- orthorhombic Zr<sub>6</sub>IrZn<sub>5</sub> (Cmmm), 193Ir Mössbauer parameters: DFT (r2SCAN) ΔE<sub>Q</sub>(Ir) 0.94 mm/s, electric field gradient V<sub>zz</sub> at Ir 5.28 ×10²¹ V/m², asymmetry parameter η of the Ir EFG tensor 0.99
- tetragonal Fe<sub>5</sub>Ir (P4/mmm), 193Ir Mössbauer parameters: DFT (r2SCAN) ΔE<sub>Q</sub>(Ir) -0.10 mm/s, electric field gradient V<sub>zz</sub> at Ir -0.68 ×10²¹ V/m², asymmetry parameter η of the Ir EFG tensor 0.00
- orthorhombic NiPd<sub>4</sub>Au (Pmmm), 197Au Mössbauer parameters: DFT (r2SCAN) ΔE<sub>Q</sub>(Au) -0.30 mm/s, electric field gradient V<sub>zz</sub> at Au -2.70 ×10²¹ V/m², asymmetry parameter η of the Au EFG tensor 0.62
- tetragonal Ti<sub>2</sub>Mn<sub>2</sub>RhIrGa<sub>2</sub> (P-4m2), 193Ir Mössbauer parameters: DFT (r2SCAN) ΔE<sub>Q</sub>(Ir) -0.19 mm/s, electric field gradient V<sub>zz</sub> at Ir -1.25 ×10²¹ V/m², asymmetry parameter η of the Ir EFG tensor 0.00
- Y3AuAl2 (P4/mmm), 197Au Mössbauer spectrum: DFT (r2SCAN) ΔE<sub>Q</sub>(Au) -0.13 mm/s
- IrPt2Zn5 (I4/mmm), 193Ir Mössbauer spectrum: DFT (r2SCAN) ΔE<sub>Q</sub>(Ir) -1.60 mm/s, electric field gradient V<sub>zz</sub> at Ir -10.4 ×10²¹ V/m², asymmetry parameter η of the Ir EFG tensor 0.00
- cubic TiRhIr<sub>6</sub> (Fm-3m), 193Ir Mössbauer parameters: DFT (r2SCAN) ΔE<sub>Q</sub>(Ir) 1.24 mm/s, electric field gradient V<sub>zz</sub> at Ir 8.02 ×10²¹ V/m², asymmetry parameter η of the Ir EFG tensor 0.15
- tetragonal MnPdAu<sub>2</sub> (P4/mmm), 197Au Mössbauer parameters: DFT (r2SCAN) ΔE<sub>Q</sub>(Au) -1.21 mm/s, electric field gradient V<sub>zz</sub> at Au -11.4 ×10²¹ V/m², asymmetry parameter η of the Au EFG tensor 0.00
- monoclinic YIrF<sub>7</sub> (P2<sub>1</sub>/c), 193Ir Mössbauer parameters: DFT (r2SCAN) ΔE<sub>Q</sub>(Ir) -6.49 mm/s, electric field gradient V<sub>zz</sub> at Ir -42.0 ×10²¹ V/m², asymmetry parameter η of the Ir EFG tensor 0.07
- orthorhombic Y<sub>3</sub>RhIr<sub>2</sub>In<sub>2</sub>Ge (Amm2), 193Ir Mössbauer parameters: DFT (r2SCAN) ΔE<sub>Q</sub>(Ir) 5.19 mm/s, electric field gradient V<sub>zz</sub> at Ir 32.9 ×10²¹ V/m², asymmetry parameter η of the Ir EFG tensor 0.37
- orthorhombic EuIrGa<sub>2</sub> (Cmcm), 193Ir Mössbauer parameters: DFT (r2SCAN) ΔE<sub>Q</sub>(Ir) 2.30 mm/s, electric field gradient V<sub>zz</sub> at Ir 14.8 ×10²¹ V/m², asymmetry parameter η of the Ir EFG tensor 0.14
- trigonal Sr<sub>3</sub>Au<sub>2</sub>Zn<sub>2</sub>P<sub>4</sub> (P-3m1), 197Au Mössbauer parameters: DFT (r2SCAN) ΔE<sub>Q</sub>(Au) 6.34 mm/s, electric field gradient V<sub>zz</sub> at Au 59.7 ×10²¹ V/m², asymmetry parameter η of the Au EFG tensor 0.00
- monoclinic IrPdSb (P2<sub>1</sub>/m), 193Ir Mössbauer parameters: DFT (r2SCAN) ΔE<sub>Q</sub>(Ir) 1.11 mm/s, electric field gradient V<sub>zz</sub> at Ir 7.18 ×10²¹ V/m², asymmetry parameter η of the Ir EFG tensor 0.16
- tetragonal IrCuIn<sub>4</sub> (I4/mcm), 193Ir Mössbauer parameters: DFT (r2SCAN) ΔE<sub>Q</sub>(Ir) 0.25 mm/s
- monoclinic RbIrF<sub>5</sub> (C2/c), 193Ir Mössbauer parameters: DFT (r2SCAN) ΔE<sub>Q</sub>(Ir) -1.81 mm/s, electric field gradient V<sub>zz</sub> at Ir -11.5 ×10²¹ V/m², asymmetry parameter η of the Ir EFG tensor 0.30
- tetragonal Y<sub>2</sub>Pt<sub>3</sub>AuSn<sub>4</sub> (P-4m2), 197Au Mössbauer parameters: DFT (r2SCAN) ΔE<sub>Q</sub>(Au) -0.69 mm/s, electric field gradient V<sub>zz</sub> at Au -6.55 ×10²¹ V/m², asymmetry parameter η of the Au EFG tensor 0.00
- Rb8Au2O3 (C2/m), 197Au Mössbauer spectrum: r2SCAN+rVV10 ΔE<sub>Q</sub>(Au) 0.29 mm/s, electric field gradient V<sub>zz</sub> at Au 2.61 ×10²¹ V/m², asymmetry parameter η of the Au EFG tensor 0.48
- orthorhombic TiVIr<sub>2</sub> (Cmcm), 193Ir Mössbauer parameters: DFT (r2SCAN) ΔE<sub>Q</sub>(Ir) 1.36 mm/s, electric field gradient V<sub>zz</sub> at Ir 8.55 ×10²¹ V/m², asymmetry parameter η of the Ir EFG tensor 0.46
- tetragonal Zr<sub>2</sub>Pd<sub>9</sub>Au (P4/mmm), 197Au Mössbauer parameters: DFT (r2SCAN) ΔE<sub>Q</sub>(Au) 0.44 mm/s, electric field gradient V<sub>zz</sub> at Au 4.11 ×10²¹ V/m², asymmetry parameter η of the Au EFG tensor 0.00
- monoclinic La<sub>3</sub>Au<sub>2</sub>Sn<sub>4</sub> (C2/m), 197Au Mössbauer parameters: DFT (r2SCAN) ΔE<sub>Q</sub>(Au) 2.31 mm/s, electric field gradient V<sub>zz</sub> at Au 21.5 ×10²¹ V/m², asymmetry parameter η of the Au EFG tensor 0.30
- tetragonal BaAu<sub>2</sub>Sn<sub>4</sub> (P4<sub>2</sub>/mnm), 197Au Mössbauer parameters: DFT (r2SCAN) ΔE<sub>Q</sub>(Au) 0.58 mm/s, electric field gradient V<sub>zz</sub> at Au 5.41 ×10²¹ V/m², asymmetry parameter η of the Au EFG tensor 0.33
- rhombohedral Ir<sub>2</sub>AuIn<sub>4</sub> (R-3m), 197Au Mössbauer parameters: DFT (r2SCAN) ΔE<sub>Q</sub>(Au) -4.83 mm/s, electric field gradient V<sub>zz</sub> at Au -45.5 ×10²¹ V/m², asymmetry parameter η of the Au EFG tensor 0.00
- monoclinic CuAu<sub>2</sub>F<sub>12</sub> (C2/c), 197Au Mössbauer parameters: DFT (r2SCAN) ΔE<sub>Q</sub>(Au) -1.18 mm/s, electric field gradient V<sub>zz</sub> at Au -10.9 ×10²¹ V/m², asymmetry parameter η of the Au EFG tensor 0.39
- tetragonal SrTiIr<sub>2</sub>Al (I-4m2), 193Ir Mössbauer parameters: DFT (r2SCAN) ΔE<sub>Q</sub>(Ir) -3.64 mm/s, electric field gradient V<sub>zz</sub> at Ir -20.9 ×10²¹ V/m², asymmetry parameter η of the Ir EFG tensor 0.90
- Y₄AuTe₂Se (P2/m, No. 10), Au-197 Moessbauer spectrometry: r2SCAN+rVV10 ΔE<sub>Q</sub>(Au) 3.21 mm/s, electric field gradient V<sub>zz</sub> at Au 26.7 ×10²¹ V/m², asymmetry parameter η of the Au EFG tensor 0.93
- monoclinic BaCaAu (P2<sub>1</sub>/c), 197Au Mössbauer parameters: DFT (r2SCAN) ΔE<sub>Q</sub>(Au) -0.97 mm/s, electric field gradient V<sub>zz</sub> at Au -9.12 ×10²¹ V/m², asymmetry parameter η of the Au EFG tensor 0.16
- hexagonal BaAuGa (P6<sub>3</sub>/mmc), 197Au Mössbauer parameters: DFT (r2SCAN) ΔE<sub>Q</sub>(Au) 3.48 mm/s, electric field gradient V<sub>zz</sub> at Au 32.8 ×10²¹ V/m², asymmetry parameter η of the Au EFG tensor 0.06
- tetragonal La<sub>2</sub>Ni<sub>3</sub>IrGe<sub>4</sub> (P4mm), 193Ir Mössbauer parameters: DFT (r2SCAN) ΔE<sub>Q</sub>(Ir) -0.80 mm/s, electric field gradient V<sub>zz</sub> at Ir -5.20 ×10²¹ V/m², asymmetry parameter η of the Ir EFG tensor 0.00
- tetragonal BaPdAuIn<sub>2</sub> (P4/nmm), 197Au Mössbauer parameters: DFT (r2SCAN) ΔE<sub>Q</sub>(Au) -0.38 mm/s, electric field gradient V<sub>zz</sub> at Au -3.58 ×10²¹ V/m², asymmetry parameter η of the Au EFG tensor 0.00
- orthorhombic Rh<sub>4</sub>IrZn (Pmmm), 193Ir Mössbauer parameters: DFT (r2SCAN) ΔE<sub>Q</sub>(Ir) 0.13 mm/s, electric field gradient V<sub>zz</sub> at Ir 0.83 ×10²¹ V/m², asymmetry parameter η of the Ir EFG tensor 0.50
- orthorhombic Cu<sub>5</sub>Au (Cmmm), 197Au Mössbauer parameters: DFT (r2SCAN) ΔE<sub>Q</sub>(Au) -0.07 mm/s
- Ta5Nb5Ir2 (C2/m), 193Ir Mössbauer spectrum: DFT (r2SCAN) ΔE<sub>Q</sub>(Ir) -1.98 mm/s, electric field gradient V<sub>zz</sub> at Ir -12.7 ×10²¹ V/m², asymmetry parameter η of the Ir EFG tensor 0.22